Calculated properties

## cubic Ni (space group Fm-3m, no. 225), under (110)[001] shear, all other stress components relaxed
PBEsol results
remark: past the first instability in PBEsol
Ni–Ni distance for the most elongated Ni–Ni neighbor pair under 17.5% shear strain: 2.636 Å
Ni–Ni distance for the most elongated Ni–Ni neighbor pair under 21% shear strain: 2.681 Å
Ni–Ni distance for the most elongated Ni–Ni neighbor pair under 24.5% shear strain: 2.729 Å
Ni–Ni distance for the most elongated Ni–Ni neighbor pair under 28% shear strain: 2.781 Å
Ni–Ni distance for the most elongated Ni–Ni neighbor pair under 30% shear strain: 2.816 Å
Ni–Ni distance for the most elongated Ni–Ni neighbor pair under 31.5% shear strain: 2.843 Å

## cation-codoped polar orthorhombic ZrO2 containing Ca (3.12% of cation sites) and W (3.12% of cation sites), zero stress, one Zr30CaWO64 special quasirandom structure (SQS)
r2SCAN+rVV10 results
εr^S (static, mean): 25.8
clamped static relative permittivity along a (long axis): 21.9
clamped static relative permittivity along b: 27.6
static k value along the polar c axis at fixed strain: 27.9

## bare amorphous Al2O3, surface Al atom (bonded to 5 O; 2.4 Å below the adsorbate-free surface's top heavy atom) beside reacted acetylacetone (enol) (split into C5H7O2 (on Al) and H (on O)), coverage 0.90 per nm²
r2SCAN on r2SCAN+rVV10 geometries results
remark: one small patch, and a learned potential made the glass; other products may be lower
Q_Bader of Al (ground state): 2.50 e
Bader charge of Al with the core hole (hole charge included): 2.97 e

## rutile SnO2 (space group P42/mnm), Re on Sn's site, in its lowest form at each charge
DD-r2SCAN results
remark: the supercell may bias an open shell's anisotropy; not checked against measurements
lowest principal elastic dipole moment at charge +2 and EF = Ev (positive sign: defect expands the lattice): -10.3 eV
intermediate principal value of the elastic dipole tensor (positive = expansive) for charge state +2, Fermi level at the VBM: -4.5 eV
largest principal elastic dipole component, q = +2, Fermi level referenced to and set at the VBM (positive sign for lattice dilation): -4.0 eV

## aqueous Zn-Se scission with HF as the etching species (Zn(OH)(H2O)2-SeH cluster for ZnSe), 3 additional explicit water molecules, 1 M etchant, pathway in which the metal first binds the incoming group
ωB97M-V/SMD//B3LYP-D4 results
remark: this method missed its lab check; the metal has fewer neighbors than in many solids, so may react far more easily than its film; the metal may hold too few waters; ωB97M-V's barriers on metals are below measured ones
electronic part (gas phase) of the Gibbs activation barrier at 25 °C: 79.5 kJ/mol
continuum solvation contribution to the Gibbs energy of activation at 25 °C: -24.1 kJ/mol
zero-point correction to the Gibbs free energy barrier at 25 °C: -0.5 kJ/mol
thermal enthalpy correction to ΔG‡ (excluding ZPE) at 25 °C: -3.6 kJ/mol
contribution of the entropy of activation to ΔG‡ at 25 °C (−TΔS‡): 7.7 kJ/mol

## interstitial Ni in a-C:H (36 at.% H), q = -1 e, Fermi level in mid-gap, arithmetic mean over the global-minimum sites of the cells
r2SCAN+rVV10 on r2SCAN geometries results
remark: not checked against measurements; the glass is a bond-switching model
solution energy relative to bulk Ni: 2.11 eV
dissolution energy with respect to a free Ni atom: -2.74 eV

## non-crystalline In-Ga oxide of metal composition In:Ga = 1:1, O atom (neighbours Ga at 1.93 Å (which has 5 O), In at 2.05 Å (5 O), In at 2.17 Å (6 O)), non-defective cell, melt-quench realization 7, spectrum broadened by 1 eV, photon energies calibrated using the experimental ZnO peak
r2SCAN with half a core hole results
remark: such values missed their lab check; a learned potential made the glass
O K-edge absorption threshold (taken at a cross-section of 0.25 Mb): 531.05 eV
center of gravity of the O K-edge absorption from 528 to 548 eV: 538.61 eV
X-ray absorption peak energy Ep (O K edge, 1st of 4 peaks): 533.1 eV
energy of the 2nd of 4 maxima in the oxygen K-edge X-ray absorption spectrum: 538.4 eV
energy of the 3rd of 4 peaks in the O K-edge XAS spectrum: 540.7 eV
O K-edge XAS peak position (4th of 4 peaks): 546.4 eV

## Mo(110), with half a layer of O in threefold hollows (2×1), one impact of a neutral 50 eV Ar atom, incident at 55° from the normal, on a line that passes 1.28 Å from O 1.1 Å above the top and 1.56 Å from Mo at the top, slab at 0 K, at the moment of the greatest force on the projectile
r2SCAN results
remark: not checked against measurements; one trajectory, not a mean
PE vs. resting slab + distant projectile: 11.85 eV

## PF3/Rh(100), surface cell area 1.16 nm²
rev-vdW-DF2 results
work function of the adsorbate-covered surface at 6.0 per nm²: 5.96 eV
q_Bader per adsorbate (average, 6.0 nm⁻²): 0.04 e
work function of the adsorbate-covered surface at 6.9 per nm²: 5.82 eV
q_Bader per adsorbate (average, 6.9 nm⁻²): 0.08 e

## clean AlN(000-1)-2×2 with Al adatoms, reaction N2H4(g) → NH2* + NH2* (dissociative adsorption; NH2 goes to the Al adatom and NH2 to the N rest atom) at an adatom and the nearest rest atom (bare Al and bare N), 1.00 nm² cell
rev-vdW-DF2//r2SCAN+rVV10 results
remark: not checked against measurements
binding energy before reaction (negative if bound): -2.01 eV
energy change on going from the separated reactants to the product: -3.03 eV

## Al(CH3)2Cl adsorbed on Al-terminated RuAl(100) precovered with 3.1 (Cp) per nm², 1.61 nm² cell
rev-vdW-DF2 results
longest intra-adsorbate Al-C bond length: 1.97 Å
d_Al–Cl of the adsorbed species: 2.19 Å

## ferroelectric orthorhombic (Pca2_1) Hf0.5Zr0.5O2(001) sandwiched between RuAl(110) electrodes under short-circuit conditions, 8 cation planes thick, ordered alloy, CsCl-type RuAl strained to fit the film, abrupt single-domain model, polarization counted from cubic fluorite, with 1/2 H added for each outermost cation at its top interface, at the bottom electrode
PBEsol on r2SCAN+rVV10 geometries results
remark: the same calculation in r2SCAN+rVV10 missed its lab check; includes any change in the interface's bonding
change in the interfacial barrier EC − EF on ferroelectric switching (P away from minus toward the electrode): -0.08 eV

## aqueous reaction Si(OH)F2-OH + HF (Si-O bond cleavage), explicit solvation by 3 further H2O, 1 mol dm⁻³ etchant, by an associative mechanism
DLPNO-CCSD(T)/CBS//B3LYP-D4 plus ωB97M-V/SMD solvation results
remark: this method missed its lab check; the vibrations don't confirm a saddle
ΔG‡ for Si-O bond cleavage via TS3 measured from the separated reactants at 25 °C: 19.9 kJ/mol

## clean Ta-terminated θ-TaN(0001), ordered monolayer of the phosphonic acid C12H27O3P (R-PO(OH)2 → RPO3H* + ½ H2, R = dodecyl), 1-molecule cell, 3.36 molecules/nm²
BEEF-vdW on rev-vdW-DF2 geometries results
remark: not checked against measurements; the uncoated surface has a lower, rebuilt form; a packing that reacted further is lower, so the layer may not last
energy change per molecule on reaction of the gas with the uncoated surface (negative if energy is released): -3.29 eV

## amorphous indium gallium zinc oxide with an atomic ratio of In:Ga:Zn = 2:1:3, Ga atom (with a share of the trapped electrons; neighbours O at 1.87, 1.88 and 1.92 Å; nearest metal Zn at 2.39 Å; 3.56 Å from the defect) at an O vacancy holding one H (charge -1; as H on metal; the missing O was bonded to 1 In and 3 Zn; nearest metals Zn at 2.0 Å, Zn at 2.2 Å, In at 2.2 Å, Zn at 2.4 Å and Zn at 3.2 Å)
r2SCAN results
remark: not checked against measurements; a learned potential made the glass; it may ionize in a larger cell; metals trap two of the electrons, and in HSE06 such forms are almost never as stable as charge +1; without the cell's charged background, about 0.2 eV higher per unit of positive charge; with the core hole its sign may differ
Ga 1s BE shift (initial state only) vs. mean Ga BE of the defect-free film: -0.09 eV
initial-state ΔBE(Ga 1s) vs. the same atom without the defect: 0.05 eV

## boron nitride (space group F-43m), zinc on the boron site, charge 0, spin 1/2, about C3v symmetry, nucleus: B with 4 N at 1.56 to 1.57 Å, 2.78 Å from the atom with the most spin, mean of 3 alike
HSE06 results
nuclear quadrupole coupling constant of ¹¹B: -0.12 MHz
∫(ρ↑ − ρ↓) dV over the atom's Voronoi cell: -0.003 electrons
s contribution to the site's PAW-sphere spin magnetisation: -0.001 electrons
atomic p spin population ρp (PAW sphere): -0.002 electrons

## shorted capacitor of polar (Pca21) Hf0.5Zr0.5O2 (001) on Ti-ended TiN(111) and under Au(111), 8 cation planes thick, ordered alloy, rock-salt TiN and fcc Au strained to fit the film, abrupt single-domain model, polarization counted from cubic fluorite, polarized away from the top interface, at the interface that the polarization points away from
r2SCAN+rVV10 results
remark: not checked against measurements; the film became distorted at an interface; the film reconstructed here
areal number density of film O to electrode Au contacts: 5.0 per nm²
shortest O(film)–Au(electrode) distance: 2.20 Å
mean interfacial bond length between film O and electrode Au: 2.25 Å
areal number density of film Zr to electrode Au contacts: 3.8 per nm²
shortest Zr(film)–Au(electrode) distance: 3.53 Å
mean interfacial bond length between film Zr and electrode Au: 3.61 Å

## Al7BN8 (space group Cm), interstitial Ru, an ordered alloy
r2SCAN with HSE06 band edges results
remark: a lower state may be missing; less sure for a partly filled d or f shell; the carriers may be the host's own; a charge may not be stable; the host's gap may be too narrow
(-1/-2) thermodynamic transition level above the valence band edge: 4.63 eV
(-1/-2) thermodynamic transition level below the conduction band edge: 0.46 eV

## α-cristobalite SiO2(101) surface with 4.9 NH2/nm², reaction N-H* + GaMe3 → N-GaMe2* + CH4 (first ligand exchange), 1.63 nm² supercell
rev-vdW-DF2//r2SCAN+rVV10 results
remark: not checked against measurements; the surface is metastable, as it has a lower form
initial-state adsorption energy ΔE_ads (negative if energetically favourable): -0.99 eV
energy of the separated products relative to the separated reactants: -1.05 eV
energy of the separated products relative to the separated reactants for the best site identified: -1.27 eV
ΔE (separated reactants → adsorbed products, before desorption): -1.26 eV
desorption energy of the gas-phase product: 0.21 eV

## wet-etch step in which aqueous HF2⁻ and NH4⁺ together break the Si-O bond of the SiO2 model Si(OSiH3)(OH)2-OH, associative reaction path, 1 M etchant as a preformed complex, 3 added explicit waters
LC-ωPBE-D3(BJ)/SMD//B3LYP-D4 results
remark: this method missed its lab check
ΔG‡ at 25 °C (maximum rise in G from the reactants or any prior minimum): 47.7 kJ/mol
log10(k_Eyring/s⁻¹) per bond at 25 °C with 1 mol/L pre-associated etchant: 4.4

## 3C-SiC, Pt on the Si site (Pt(Si)), 3C polytype, charge +1, spin 1/2, about C1 symmetry, nucleus: Si with 4 C at 1.88 to 1.90 Å, 3.15 Å from the atom with the most spin
HSE06 results
∫(ρ↑ − ρ↓) dV over the atom's Voronoi cell: 0.015 electrons
s contribution to the site's PAW-sphere spin magnetisation: 0.002 electrons
atomic p spin population ρp (PAW sphere): 0.003 electrons
d-orbital spin population in the atom's PAW sphere: 0.003 electrons

## amorphous-phase WO3, reaction W-O + HF → W-F + H-O of one molecule with one W-O bond, at one 1.71 Å bond picked for a low transition state, with the attacked W bonded to 5 O, and the leaving O to 1 W
r2SCAN+rVV10 results
remark: a learned potential made the glass; other bonds change too; its cells are open ones, with large voids; the attacked bond doesn't fully break
ZPE correction to the reaction energy (from the gas-phase molecule and pristine glass): 0.08 eV

## an O vacancy near the interface of SiO2 on the polar faces of 4H-SiC (model 3), 0.8 Å into the amorphous SiO2 from interface 1, the Si face, (0001), of 4H-SiC against SiO2
HSE06 results
remark: one site in one model; one charge is only metastable; the carrier is trapped on other atoms nearby; this method missed its lab check
Fermi level above the 4H-SiC VBM at which charge states 0 and -1 have equal formation energy: 3.52 eV

## p(2×2)-O on Ru(0001) at a quarter monolayer in hcp hollows, band of the C-H stretch of CH3 bonded to N (the 2nd highest in wavenumber of 3 such; one mode per cell) at the reacting site after the step Ti(NMe2)4 → Ti(NMe2)3* + NMe2*, cell area 1.0 nm²
rev-vdW-DF2 results
remark: such values missed their lab check in r2SCAN+rVV10; the product may have lower forms
harm. freq.: 2668 cm^-1

## gas-phase ligand exchange Cu(dmap)2 + SiH2I2 → Cu(dmap)I + SiH2IOCH(CH2N(CH3)2)(CH3), dmap: 1-dimethylamino-2-propoxide
ωB97M-V//ωB97X-D3(BJ) results
Eckart tunnelling correction κ for the highest-energy TS at 100 °C: 1
Eckart tunnelling correction κ for the highest-energy TS at 200 °C: 1
Eckart tunnelling correction κ for the highest-energy TS at 300 °C: 1
Eckart tunnelling correction κ for the highest-energy TS at 400 °C: 1

## aqueous In-N scission with HCl as the etching species (In(OH)2(H2O)-NH2 cluster for InN), 3 additional explicit water molecules, 1 M preassociated etchant, incoming ligand binds to the metal first
ωB97M-V/SMD//B3LYP-D4 results
remark: this method missed its lab check; the change with temperature is unreliable; the metal has fewer neighbors than in many solids, so may react far more easily than its film; the metal may hold too few waters; ωB97M-V's barriers on metals are below measured ones
ΔG‡ at 80 °C (maximum rise in G from the reactants or any prior minimum): 50.7 kJ/mol
log10(k_Eyring/s⁻¹) per bond at 80 °C with 1 mol/L pre-associated etchant: 5.4

## antipolar Pbca phase of Hf0.5Zr0.5O2 with 3.12% cation-site La and 1.56% anion-site H substitution, zero stress, one Zr16Hf15LaO63H special quasirandom structure (SQS)
r2SCAN+rVV10 results
ECN(O): 3.4
mean bond length around O: 2.143 Å
ECN(H): 2.9
mean bond length around H: 2.103 Å

## bilayer of PtSSe (S-Pt-Se from the bottom) on GaS midway between AbbA BcA and AbbA CaB stacking, sites labeled bottom to top, uppercase for anions and lowercase for cations, strained to the same lattice parameter
optB86b-vdW results
remark: not checked against measurements; sensitive to the choice of valence shells
stacking energy relative to AbbA BcA: 21.23 meV per unit cell
interlayer spacing d (between the facing atomic planes): 3.081 Å

## reaction AlH(CH3)2* → AlH(CH3)* + CH3* on Al-terminated γ-TiAl(110) precovered with 17.5 F per nm², surface cell area 1.37 nm²
optB88-vdW//rev-vdW-DF2 results
remark: this method puts whole depositions too far uphill; the surface itself rearranges; an adsorbed state may be short-lived; it may split as it lands; the layer rearranges into a lower form than its reference; the layer has a lower arrangement that the search missed; the search may have missed a lower arrangement of the layer; may include a further rebuilding of the surface
energy change of the surface reaction, each species adsorbed on its own: -0.60 eV

## Sn on Ga's site with added H near the interface of amorphous Al2O3 on amorphous InGaZnO4, 2.5 Å into the amorphous InGaZnO4 from interface 2
HISS results
remark: one site in one model; not checked against measurements
H binding energy with EF at the valence band edge of a-InGaZnO4 (free-atom reference, positive = bound): 5.82 eV
detachment energy of hydrogen as a free atom when the Fermi level lies at midgap of amorphous InGaZnO4: 4.04 eV

## gaseous InH3(AsH3), name: (arsine)trihydridoindium
binary-encounter-Bethe (BEB) theory on G0W0 levels//ωB97X-D3(BJ) results
remark: this method missed its lab check
peak value of the total electron ionisation cross-section Q_ion: 11.1 Å²

## OH-terminated anatase TiO2(001) (4.7 terminal OH nm⁻²), C atom (in C11H18OTi; bonded to 3 H and C; one of 5 alike) of the adsorbed product of the step O-H* + O-Ti(C5Me5)(OMe)2* → (O)2Ti(C5Me5)(OMe)* + MeOH (earlier: Ti(C5Me5)(OMe)3 binds at O-H and loses OMe as MeOH), areal coverage of 0.78 per square nanometer
r2SCAN on r2SCAN+rVV10 geometries results
remark: the real surface's full reconstruction is left out; the product may have lower forms
Q_Bader of C (ground state): 0.00 e
Bader charge of C with the core hole (hole charge included): -1.14 e
number of electrons gained by the adsorbate on core-hole formation from Bader analysis, which overestimates the charge transfer: 0.12
range of initial-state C 1s core-level shifts among like atoms (max − min): 0.55 eV